Calculated properties

compound; space group; system; theory; remark; result; expt.
La4S3Te3; Cm; Sb substituting for Te (site 3 of 3), 1 in 9; r2SCAN0+D4; -; "calculated gap between filled and empty levels 1.233 eV; net spin moment of the cell 1 μB; largest spin moment on one atom 0.426 μB"; -
W₂CuNa₂O₈; P1̄; -; GGA-PBE; -; "density 6.048 g/cm³; mean distance to the nearest neighbour 1.914 Å; lattice constant a 5.336 Å; lattice constant b 5.624 Å; lattice constant c 6.273 Å; mean distance from Na to its 5 nearest neighbours 2.294 Å"; -
PdPtFe₂; Pmmm; (110)-oriented surface, d_slab = 6.5 Å; GGA-PBEsol; doubtful; spin polarisation near the Fermi level -66.03 %; -
GeBiSbTe₄; -; point defect As_Te (next to 3 Bi and 3 Sb) in a sheet, As doping level: 6.25%; r²SCAN; -; "calculated widest gap near the Fermi level 0.711 eV; calculated gap between filled and empty levels 0.000 eV"; -
AuRb; Pm3̄m; -; RPBE; -; calculated smallest direct gap 1.926 eV; -
SrTlI₃; Cmcm; -; HSE06@PBE; -; calculated band gap 4.1 eV; -
WGeSi; Fmm2; -; LDA; doubtful: it includes the strain energy of another functional's geometry; energy of formation -0.2 eV per atom; -
GaIn₂As₃; P3m1; (112̄0)-oriented surface, d_slab = 8.4 Å; GGA-PBEsol; -; electron affinity 4.0 eV; -
2H-InCuO₂; -; (112̄0)-oriented surface, d_slab = 8.4 Å; LDA+U; -; electron affinity 4.8 eV; -
RuP; Pnma; -; LDA; -; density of states within about 0.2 eV of the Fermi level 0.529 states/eV per atom; -
AlMnO₃; P1̄; point defect Vac_O× (site 3 of 3), 30-atom host supercell; GGA-PBE; -; "net spin moment of the cell 0.000 μB; largest spin moment on one atom 3.446 μB"; -
ordered SnS₀.₅Se₀.₅; Pmn2₁; (100)-oriented surface, d_slab = 8.2 Å; LDA; -; ionization potential 5.3 eV; -
chalcopyrite CdSnP2; I-42d; (110) surface, 8.3 Å film; r²SCAN; -; surface energy 0.7 J/m²; -
AuPd; Pm3̄m; (110)-oriented surface, d_slab = 13.7 Å; LDA; -; density of states within about 0.2 eV of the Fermi level 0.736 states/eV per atom; -
MoRuN2; P63/mmc; (11-20) surface, 7.1 Å film; optB88-vdW; doubtful: it includes the strain energy of another functional's geometry; surface energy 2.1 J/m²; -
Zr₄S₄Te₃Se; -; nanosheet; HSE06; doubtful: the step to a band edge, which was taken from another method's bands, may not hold here; work function 4.9 eV; -
SnGe3; Fmm2; neutral Ge vacancy (next to 3 Ge and 1 Sn), 32-atom cell; r²SCAN; doubtful: the result may have an error that comes from the set-up or the analysis; "mean outward shift of the defect site's first shell of neighbours -0.608 Å; largest shift of a host atom 2.267 Å"; -
filled skutterudite Ru₄EuP₁₂; -; point defect Euᵢ×, 34-atom host supercell; r²SCAN; doubtful; "density of states within about 0.4 eV of the Fermi level 0.312 states/eV per atom; spin polarisation near the Fermi level 48.93 %"; -
Cd2ZnTe3; Imm2; (100) surface, 8.9 Å film; HSE06@PBE; -; calculated band gap 2.2 eV; -
WO₃; P1̄; point defect Vac_W× (site 3 of 4), 32-atom host supercell; GGA-PBE; -; "calculated widest gap near the Fermi level 0.712 eV; calculated gap between filled and empty levels 0.435 eV"; undoped WO3 (P21/c): band gap 2.75 eV (crystalline)
Sn₂Si; Imma; point defect Al_Sn (next to 4 Sn), sublattice concentration 1/20; PET-MAD-S 1.6 (machine-learned potential); -; substitution energy 0.1 eV; -
NbW2MoSe8; Pmm2; neutral Mo interstitial, 24-atom cell; PBE+D3(BJ); -; largest shift of a host atom 1.022 Å; -
InS; P6₃/mmc; nanosheet, N = 2 layers; LDA; -; ionization potential 6.3 eV; -
reidite (ZrSiO₄); I4₁/a; (001)-oriented surface, d_slab = 10.5 Å; HSE06@PBE; -; electron affinity 2.5 eV; -
WSeTe; Pm; nanosheet, 1-layer-thick film; GGA-PBEsol; -; ionization potential 4.9 eV; -
SnSi₂CGe₂; Imm2; -; GGA-PBE; -; "lattice constant a 3.667 Å; lattice constant b 3.876 Å; lattice constant c 16.63 Å"; -
wurtzite AlAs; P63mc; (10-10) surface, 6.9 Å film; RPBE; -; electron affinity 3.7 eV; AlAs (F-43m): electron affinity 3.5 eV (approximate value)
Al₅Cu; Cmmm; (100)-oriented surface, d_slab = 5.9 Å; LDA; doubtful: it includes the strain energy of another functional's geometry; surface energy 1.3 J/m²; -
Mg₂GeSiO₆; R3; point defect Ge_Mg× (site 2 of 2), pure-element reservoirs, 40-atom supercell; PBEsol+D3(BJ); doubtful: it includes the strain energy of another functional's geometry; defect formation energy 5.8 eV; -
Ga₂Sc₂Mg; P4/mbm; (100)-oriented surface, d_slab = 10.8 Å; MACE-MPA-0 (machine-learned potential); -; surface energy 1.4 J/m²; -
K₂RbCsSe₆; Cm; -; PBE+D3(BJ); doubtful: it includes the strain energy of another functional's geometry; energy of formation -0.8 eV per atom; -
Cd₃Pd; Pm3̄m; (111)-oriented surface, d_slab = 9.6 Å; MACE-MPA-0 (machine-learned potential); -; surface energy 0.6 J/m²; -